Computed values

- molybdenite (MoS₂) (No. 194), N_S-Ta_Mo pair, 2H polytype, lattice fixed to experiment, defect charge 0, point group Cs: GGA-PBEsol mean distance from N to 2 Mo neighbours (for the defect's N) 1.992 Å